DFT results

Q: What does DD-PBE0 on HSE06 geometries give for Ag_i in monoclinic HfO2 (space group P21/c) (charge +2, spin 1/2, about Ci symmetry, nucleus: Ag with 4 O at 2.07 Å and 2 Hf at 2.59 Å, part of the defect and with the most spin)?
A: The net spin on the atom (in its Voronoi cell) is 0.402 electrons.

Task: estimate the DD-PBE0 on HSE06 geometries result for O_C–Mg_Si in 4H-SiC (4H polytype, charge +1, spin 1/2, on the hexagonal site of C and the quasi-cubic site of Si, about C1 symmetry, nucleus: Si with 4 C at 1.85 to 1.89 Å, 1.85 Å from the atom with the most spin, the higher in isotropic coupling's size of 2 such).
Answer: net spin on the atom (in its Voronoi cell) 0.005 electrons